Simulation summary

[RPA on r2SCAN's orbitals] amorphous Zr2Al2O7 with one added Ag atom, charge +1, mean over cells (remark: not checked against measurements; a learned potential made the glass; from 1 of 2 cells): correction to the r2SCAN barrier for migrating 10 Å from the lowest-energy site = 0.04 eV
[RPA on r2SCAN's orbitals] amorphous TeO2 with one added Li atom, charge +1, mean over cells (remark: not checked against measurements; a learned potential made the glass; from 1 of 2 cells): correction to the r2SCAN barrier for migrating 10 Å from the lowest-energy site = 0.06 eV